Calculated properties

Task: estimate the DFT (PBEsol) result for monoclinic ZrTiN₂ (C2/m).
Answer: shortest Ti nearest-neighbor distance 2.119 Å

Q: What does DFT (PBE) give for TiO₂(B)?
A: The shortest Ti nearest-neighbor distance is 1.777 Å.